DFT results

| Crystal | Symmetry | System | Theory | Formation enthalpy [eV atom⁻¹] |
|---|---|---|---|---|
| Sr2Fe3O5 | Cmmm | - | r2SCAN | -2.03 |
| trigonal TaNbN2 | P3m1, #156 | - | PBEsol | -0.89 |
| triclinic C8H14O6S2 | P-1, #2 | - | rVV10 | -0.53 |
| Sr3Au2Sn3Pb | P-1 | P1 order with 0% unlike pairs | PET-OMAD-S (machine-learned potential) | -0.63 |